Simulation summary

[hybrid DFT (HSE06)] m-HfO₂, substitutional fluorine on the oxygen site neighboring substitutional scandium on the hafnium site, charge -1, spin 1/2, on the O site with 3 Hf at a mean 2.08 Å, about C1 symmetry, nucleus: O with 4 Hf at 2.12 to 2.28 Å, 2.13 Å from the atom with the most spin: Fermi contact hyperfine coupling a_iso of ¹⁷O = -4.25 MHz, ¹⁷O dipolar hyperfine coupling T (A∥ = a_iso + 2T) = -7.07 MHz, CQ(¹⁷O) = 0.39 MHz, EFG asymmetry (Vxx − Vyy)/Vzz = 0.70, Voronoi spin population of the atom = 0.089 electrons, p-orbital spin population in the atom's PAW sphere = 0.021 electrons
[PBEsol on HSE06 geometries] sapphire (Al₂O₃), substitutional carbon on the aluminum site neighboring substitutional zinc on the aluminum site, charge +1, spin 1/2, about C1 symmetry, nucleus: O with 4 Al at 1.87 to 2.02 Å, 2.53 Å from the atom with the most spin: Fermi contact hyperfine coupling a_iso of ¹⁷O = -7.98 MHz, ¹⁷O dipolar hyperfine coupling T (A∥ = a_iso + 2T) = -15.9 MHz, CQ(¹⁷O) = 0.99 MHz, Voronoi spin population of the atom = 0.097 electrons
[r2SCAN on HSE06 geometries] monoclinic ZrO₂ in P2₁/c, substitutional gallium on the zirconium site, charge 0, spin 1/2, about C1 symmetry, nucleus: O with 3 Zr at 2.05 to 2.20 Å, 2.73 Å from the atom with the most spin (remark: a lower, rearranged state exists; in a test radical the isotropic part was over 25% off the all-electron value): Fermi contact hyperfine coupling a_iso of ¹⁷O = -13.3 MHz, ¹⁷O dipolar hyperfine coupling T (A∥ = a_iso + 2T) = -10.9 MHz
[hybrid DFT (HSE06)] HfZrO₄ in Pc, substitutional tantalum on the hafnium site neighboring substitutional yttrium on the zirconium site, polar orthorhombic phase, Hf and Zr in alternate (001) planes, charge +1, spin 1/2, about C1 symmetry, nucleus: O with 2 Hf at 2.11 to 2.16 Å, 1 Y at 2.38 Å and 1 O at 2.39 Å, with the most spin (remark: a lower, rearranged state exists): Fermi contact hyperfine coupling a_iso of ¹⁷O = -50.4 MHz, ¹⁷O dipolar hyperfine coupling T (A∥ = a_iso + 2T) = -104 MHz, CQ(¹⁷O) = -11.4 MHz, EFG asymmetry (Vxx − Vyy)/Vzz = 0.14, Voronoi spin population of the atom = 0.670 electrons, s-projected spin magnetization within the atom's PAW sphere = 0.011 electrons
[r2SCAN on HSE06 geometries] periclase (MgO), substitutional chromium on the magnesium site, charge 0, spin 2, about D4h symmetry, nucleus: O with 1 Cr at 2.07 Å and 5 Mg at 2.12 to 2.13 Å, 2.07 Å from the atom with the most spin, mean of 2 alike (remark: in a test radical the isotropic part was over 25% off the all-electron value): Fermi contact hyperfine coupling a_iso of ¹⁷O = -0.08 MHz, ¹⁷O dipolar hyperfine coupling T (A∥ = a_iso + 2T) = 0.92 MHz
[PBEsol on HSE06 geometries] low quartz (SiO₂), iridium interstitial defect, charge +2, spin 1/2, about C1 symmetry, nucleus: O with 2 Si at 1.62 to 1.64 Å, 2.78 Å from the atom with the most spin: Fermi contact hyperfine coupling a_iso of ¹⁷O = -12.3 MHz, ¹⁷O dipolar hyperfine coupling T (A∥ = a_iso + 2T) = -5.43 MHz, CQ(¹⁷O) = -5.01 MHz, Voronoi spin population of the atom = 0.039 electrons